Calculated properties

In-Ga-Zn oxide (amorphous, 1:3:6 metal atomic ratio), 7 In atoms, defect-free, quenched sample 4 by HSE06 on r2SCAN geometries (remark: such values missed their lab check, which had only other elements; a learned potential made the glass) => average absolute nuclear quadrupole coupling constant C_Q of ¹¹⁵In across all sites 278 MHz, average absolute nuclear quadrupole coupling constant (C_Q) of ¹¹⁵In for the 3 sites with 5-fold oxygen coordination 268 MHz, average absolute nuclear quadrupole coupling constant (C_Q) of ¹¹⁵In for the 4 sites with 6-fold oxygen coordination 285 MHz
Si₀.₅Ge₀.₅(100)(2×1) surface with one hydrogen atom bonded to each end of every dimer, surface Ge atom (bonded to 2 H and 2 Si; 0.1 Å above the adsorbate-free surface's top heavy atom) beside reacted F2 (split into 2 × F (on Si)), coverage 0.82 per nm² by HSE06 ΔSCF on r2SCAN+rVV10 geometries (remark: one random arrangement of the alloy; a 3p hole stands in for the 3d one; other products may be lower) => binding energy Eb of the germanium 3d5/2 level with respect to the vacuum level of the surface without adsorbates (calibrated to one measured line) 34.05 eV, Ge 3d5/2 binding energy shift relative to the substrate peak 0.36 eV
palladium (#225), diffusion of interstitial nitrogen, under 1 bar each of NH3 and H2, as if the solution stayed dilute and no compound formed by PBEsol + harmonic transition-state theory on rescaled r2SCAN geometries and vibrations (remark: the same calculation in r2SCAN missed its lab check on diffusivities; run without spin, though r2SCAN would give the crystal moments) => common logarithm of the permeability coefficient in atoms per metre per second at 100 °C -18.0, common logarithm of the permeability coefficient in atoms per metre per second at 400 °C 0.7, common logarithm of the permeability coefficient in atoms per metre per second at 800 °C 9.6
adsorption system of CO on hydroxylated HfO₂(001) (monoclinic phase), 7.6 bridging OH nm^-2, coverage 0.95 per nm², intact by ωB97M-V//r2SCAN+rVV10 (remark: not checked against measurements) => energy of adsorption, negative when adsorption is favorable -0.37 eV
CH₃NCH₂/PtSi(011), Si-terminated, axes b < a < c by RPBE//rev-vdW-DF2 (remark: the same calculation in rev-vdW-DF2 missed its lab check) => Ead (negative = bound) -1.31 eV, E_f [CH₄(g)/NH₃(g)/H₂(g) reference] 2.01 eV
amorphous TiO₂ with 4.1 OH/nm², reaction Ru(PhEt)(Et-chd) → Ru(PhEt)* + Et-chd (Ru(PhEt)(Et-chd) = (1-ethyl-1,4-cyclohexadiene)(ethylbenzene)ruthenium), 1.46 nm² cell by rev-vdW-DF2//r2SCAN+rVV10 (remark: r2SCAN+rVV10 missed its lab check on barriers; a higher saddle may lie on the way; a lower path may exist; crowded by its periodic images; its electronic state is in doubt; may be too low, as electrons probably enter the slab's coarsely sampled conduction band; one patch of a glass that a learned potential made) => transition-state energy relative to the adsorbed state 1.28 eV
P-substituted Al₃Ti(110) (Al-terminated, one Al → P, site depth 4.0 Å) by r2SCAN+rVV10 on rescaled rev-vdW-DF2 geometries (remark: the same calculation in rev-vdW-DF2 missed its lab check on pure metals) => E_form(P_Al) with respect to PH₃(g) − 3/2 H₂(g) and solid Al -0.84 eV
In-Ga-Zn oxide (amorphous, 1:3:2 metal atomic ratio), Ga atom (bonded to 4 O; 3.37 Å from the defect) at an O vacancy holding two H (charge +2; as one H on metal and a hydroxyl; the missing O was bonded to 2 Ga and 1 Zn; nearest metals Ga at 1.9 Å, Ga at 2.0 Å, Zn at 2.9 Å, Ga at 3.3 Å and Ga at 3.3 Å) by r2SCAN meta-GGA (remark: not checked against measurements; a learned potential made the glass; without the cell's charged background, about 0.2 eV higher per unit of positive charge; with the core hole its sign may differ) => initial-state Ga 1s binding energy relative to the average for gallium in the defect-free film 0.38 eV, defect-induced initial-state shift in the Ga 1s binding energy of the same atom 0.11 eV
yttrium monosilicide (#63), jump of one matrix yttrium atom into an adjacent vacant yttrium site, 3.69 Å jump with fractional vector -0.5, -0.22, -0.5 by RPBE (remark: not checked against measurements) => migration barrier 2.03 eV
rearranged clean β-Si₃N₄(0001) following N → 3 Cl substitution at 0.7 sites/nm², reaction N(surface) + 3 HCl(g) → 3 Cl(surface) + NH3(g), 1.50 nm² cell by r2SCAN+rVV10 (remark: not checked against measurements; a rebuilt layer, which a real surface needn't reach; its edge-sharing tetrahedra may be unusually reactive) => mean energy of reaction for building up this coverage from zero -6.64 eV
cobalt disilicide (#225), magnesium at the cobalt position (MgCo) by LAK + defect scattering theory (remark: not checked against measurements) => residual resistivity per atomic percent in the dilute limit 13.4 μΩ cm per at.%
diamond-cubic germanium, hydrogen at an interstitial site next to a substitutional silicon atom (Hᵢ–Si_Ge), at the measured lattice, charge -1, atom: Ge with 1 Si at 2.39 Å and 3 Ge at 2.44 to 2.45 Å, 2.4 Å from the defect by r2SCAN ΔSCF (remark: such values missed their lab check; one k-point can split like atoms by about 0.3 eV) => binding-energy shift of the Ge 2p photoemission peak from its position in the defect-free material -0.39 eV, initial-state component of the germanium 2p XPS chemical shift, referenced to the defect-free host -0.37 eV, final-state relaxation contribution to the Ge 2p BE shift from the perfect-lattice value -0.02 eV
gaseous Mo(iPr)F5 by PBE0-D3(BJ) => Mo-C bond length (central atom to ligand) 2.154 Å, r_min(Mo–F), centre to ligand 1.837 Å, longest center-to-ligand Mo-F distance 1.853 Å, intrinsic atomic orbital charge on the central Mo 2.14 e, QTAIM atomic charge q(Mo) at the central atom 2.89 e
hcp Ru(0001) / 3 atomic planes of N-terminated rock-salt TiN(111) / fcc Rh(111) junction, listed from the bottom up, matched at 9:7:9 surface cells, strained by up to 1.4%, each crystal's close-packed rows turned from the last one's by 19° then 19° by LAK + Landauer transport (remark: the same calculation in r2SCAN missed its lab check on sharp joins of pure metals; an idealized interface) => RA 3.51 fΩ m², mean electron reflectivity seen from the lower Ru 85.6 %, mean electron reflection probability for incidence from the upper Rh 88.8 %, Landauer conductance divided by cross-sectional area 0.2489 ×10¹⁵ S/m²
bare W(110), MoCl5 adsorbed on a full inhibitor layer of 1-hexene (bound by BuCHCH2 → C6H11* + ½ H2; 3.4 per nm²), less one molecule per cell,, 1.48 nm² cell, gas at 10 Pa by transition-state theory on optB88-vdW//r2SCAN+rVV10 (remark: not checked against measurements; with estimated vibrations) => log10 of the fractional coverage of physisorbed or chemisorbed intact molecules in equilibrium with the gas at 400 °C, not counting reactions 0.0
InGaZnO₄ in a low-density amorphous state at 5.53 g/cm³, O atom (bonded to 1 Ga and 3 Zn; 2.91 Å from the defect) at interstitial H (charge +1; as a hydroxyl; nearest metals Ga at 2.4 Å, Ga at 2.6 Å, Zn at 2.6 Å, Zn at 2.9 Å and Ga at 3.0 Å) by r2SCAN meta-GGA (remark: not checked against measurements; a learned potential made the glass; without the cell's charged background, about 0.2 eV higher per unit of positive charge; with the core hole its sign may differ) => initial-state O 1s binding energy relative to the average for oxygen in the defect-free film 0.36 eV, defect-induced initial-state shift in the O 1s binding energy of the same atom 0.29 eV
180° domain wall on (010) in polar orthorhombic (Pca21) Hf₀.₉₅₈Si₀.₀₄₂O₂, with the tetragonal pattern kept and the polar layers in register, one random arrangement of 216 sites by r2SCAN+rVV10 (remark: not checked against measurements; the walls aren't all flat) => domain wall energy 137 mJ/m², mean barrier for the wall to move one step, held flat (with oxygen staying in its cation tetrahedron) 112 mJ/m²
rock salt GaN with Sb on 8.33% of the cation sites, stress-free, one quasi-random Ga44Sb4N48 cell by r2SCAN meta-GGA (remark: the same calculation in r2SCAN+rVV10 missed its lab check; a structure has almost no gap, so the k-mesh may be too coarse) => energy referenced to the wurtzite polymorph 862.4 meV per formula unit
alpha-AlF₃ (011̄2) slab with one surplus AlF₃ formula unit on the surface, reaction Al* + F* + HCl(g) → AlCl* + HF(g) at the added Al atom (originally bonded to 5 F), 1.92 nm² cell by rev-vdW-DF2//r2SCAN+rVV10 (remark: not checked against measurements) => ΔE_rxn for the ligand-uptake step 0.32 eV
gas-phase reaction e + PtF → F⁺ + Pt + 2e by B2GP-PLYP-D3(BJ)//ωB97X-D3(BJ) (remark: not checked against measurements; a ground state's spin is unsure) => thermochemical threshold at 0 K 20.79 eV
bare (100)-oriented silicon surface with asymmetric dimers in a primitive (2×2) pattern, C atom (in C2H6Al; bonded to 3 H and Al; one of 2 alike) of reacted AlMe3 (split into C2H6Al (on Si) and CH3 (on Si)), coverage 0.85 per nm² by HSE06 ΔSCF on r2SCAN+rVV10 geometries (remark: not checked against measurements; other products may be lower) => ΔEB(C 1s) relative to gaseous Me3Al (reference C bound to 3 H and Al) -1.42 eV
hydrogen interstitial (H_i) in a-In-Ga-Zn-O with In:Ga:Zn = 4:1:1, mean over sites by HSE06 + transition-state theory with r2SCAN prefactors (remark: a learned potential made the glass; not checked against measurements; only 5 of 28 sites gave a value; in r2SCAN it would probably ionise first at most sites; a larger cell would probably lower r2SCAN's barrier at most sites) => common logarithm of the jump frequency in s⁻¹, lowest-barrier step from H on a metal to a hydroxyl group, charge -1, 100 °C -2.1, common logarithm of the jump frequency in s⁻¹, lowest-barrier step from H on a metal to a hydroxyl group, charge -1, 250 °C 2.4, common logarithm of the jump frequency in s⁻¹, lowest-barrier step from H on a metal to a hydroxyl group, charge -1, 400 °C 4.9
gas-phase dissociative electron attachment e⁻ + TeHPh → TePh⁻ + H by B2GP-PLYP-D3(BJ)//ωB97X-D3(BJ) (remark: not checked against measurements) => thermochemical threshold at 0 K 0.50 eV
NH3 adsorbed on Mo/Si-terminated tetragonal MoSi2(110) by detailed balance with unit sticking on rev-vdW-DF2 (remark: this method missed its lab check on binding energies) => log10(k_des/s⁻¹) at 200 °C 3.6, log10(k_des/s⁻¹) at 300 °C 5.6, log10(k_des/s⁻¹) at 400 °C 7.0
amorphous SiO₂ with 4.1 OH groups/nm², I atom (bonded to Ti; accepting an H bond from O; one of 2 alike) of intact adsorbed TiI4, coverage 0.69 per nm² by PBEsol ΔSCF on r2SCAN+rVV10 geometries (remark: its lab check passed, but had no case like this; one small patch, and a learned potential made the glass; the surface is metastable, as it has a lower form) => binding energy Eb of the iodine 3d5/2 level with respect to the vacuum level of the surface without adsorbates (calibrated to one measured line) 624.75 eV
tricarbonyl(1,3-cyclohexadiene)ruthenium adsorbed on 4H-SiC(0001), with one OH on each top Si atom, coverage 1.02 per nm², intact by r2SCAN+rVV10 (remark: an idealized termination) => Bader net charge on the adsorbed molecule or its fragments 0.01 e, adsorption-induced change in vacuum level, ΔE_vac 0.07 eV
the gas-phase dissociative ionization e⁻ + Ga(MeCp)Me2 → Ga(MeCp)Me + CH3⁺ + 2 e⁻ by B2GP-PLYP-D3(BJ)//ωB97X-D3(BJ) (remark: not checked against measurements) => thermochemical threshold at 0 K 12.89 eV
nitrogen incorporated in place of oxygen in an amorphous oxide of In, Ga and Zn in the atomic ratio 4:2:3, charge 0, with N bonded to Ga at 1.90 Å, Zn at 2.00 Å, In at 2.21 Å by r2SCAN meta-GGA (remark: a learned potential made the glass) => Bader charge q_Bader of that N -1.13 e
gaseous BClBr, name: bromochloroboron by ωB97M-V without VV10//ωB97X-D3(BJ) => dipole moment 0.33 D
the aqueous cleavage of the Si-O bond of SiF3-OSiH3 (a cluster model of SiO2) by water (helped by H3PO4), 3 further explicit waters, etchant at 1 mol/L, associative path by DLPNO-CCSD(T)/CBS//B3LYP-D4 plus ωB97M-V/SMD solvation (remark: this method missed its lab check; the change with temperature is unreliable) => log10 of the per-bond transition state theory rate in s⁻¹ at 80 °C in 1 M etchant 2.6, log10 of the per-bond transition state theory rate in s⁻¹ at 160 °C in 1 M etchant 2.6
removal of one oxygen atom from an isolated WOCl₂ molecule to leave WCl₂ by r2SCAN-D4//ωB97X-D3(BJ) (remark: not checked against measurements; a ground state's spin is unsure) => bond dissociation energy at 0 K 7.83 eV
non-crystalline AlOF, reaction Al(hfac)3* → Al vacancy + Al(hfac)3(g) at a top Al atom (originally bonded to 4 F and 2 O), in a rebuilt form of the surface, 1.39 nm² cell by HSE06-D3(BJ)//r2SCAN+rVV10 (remark: not checked against measurements; a state may be metastable; crowded by its periodic images; one site of one small amorphous model) => desorption energy (E_des) of the etch product 2.16 eV